DFT results

We ran DFT-HSE06 on Ga at the As site near the GaAs(110) interface with HfO₂ on top (interface 1, upper (110) surface of GaAs adjoining HfO₂: site 5.2 Å within GaAs, bonded to 4 Ga) (remark: one site in one model; this method missed its lab check) and found that its vertical CTL from q = +1 to q = 0 with respect to the GaAs VBM is 0.32 eV, its structural relaxation energy after vertical charging, q = +1 to q = 0 is 0.28 eV, its vertical CTL from q = 0 to q = +1 with respect to the GaAs VBM is -0.15 eV, its structural relaxation energy after vertical charging, q = 0 to q = +1 is 0.20 eV and its ΔQ = (Σ mi ΔR_i²)^½ between charge states +1 and 0 is 2.9 amu^½ Å.